Calculated properties

| Compound | Space group | System | Theory | Remark | Result | experiment |
|---|---|---|---|---|---|---|
| Y2CuO4 | I4/mmm | double counting: fixed, kelvin: 600 | PBEsol+DMFT at 600 K with a fixed double counting, paramagnetic | - | m*/m_band (DMFT) 2.2; DMFT Sommerfeld coefficient per mole of formula units 3.9 mJ/(mol K²); largest persistent on-site moment along one axis in the paramagnetic DMFT solution 0.2 μB; largest DMFT instantaneous local moment m_inst along the spin quantisation axis 0.80 μB | - |
| BaBiF6 | P1 | - | derived from G0W0@HSE06 | - | one-shot GW bandgap correction ΔE_g on top of HSE06 1.94 eV | - |
| RbCd2Tl2 | I4/mmm | - | r²SCAN | - | volume per atom 32.3 Å^3/atom | - |
| NbAl5 | P4/nmm | - | r²SCAN | - | enthalpy of formation -0.27 eV atom⁻¹ | - |
| defect chalcopyrite CdGa2Te4 | I-4 | - | PBE | - | ρ 5.37 g/cm3; energy above the lowest-energy combination of other phases -17 meV per atom; crystal binding energy relative to isolated atoms 2.62 eV atom⁻¹ | density 5.77 g/cm³ (defect chalcopyrite) |
| Hg3Te2Cl2 | I2_13 | - | r²SCAN+D4 | - | magnetic moment 0.00 μ_B/atom | - |
| rock-salt KBr | Fm-3m | - | r²SCAN+rVV10 | - | ρ 2.83 g/cm3; crystal binding energy relative to isolated atoms 3.18 eV atom⁻¹ | density 2.75 g/cm³ (cubic, specific gravity), cohesive energy 142 kcal/mol (six-coordinate structure) |
| Ti5PtSb3 | P63/mcm | - | r²SCAN | - | magnetic moment 0.00 μ_B/atom | - |
| Ba2EuMoO6 | Fm-3m | - | HSE06 | - | theoretical minimum vertical gap between the valence and conduction bands 0.47 eV | - |
| Li3RuO4 | I-43m | - | r²SCAN | - | theoretical band-gap energy 1.40 eV | - |
| Ac2BiAs | Fd-3m | - | HSE06 | - | theoretical band-gap energy 0.00 eV | - |
| NiCr2O4 | Imma | - | r²SCAN+U | the magnetic order is undecided | magnetic moment 0.00 μ_B/atom | NiCr2O4 (spinel, Fd-3m): saturation moment per atom 0.0457 μB |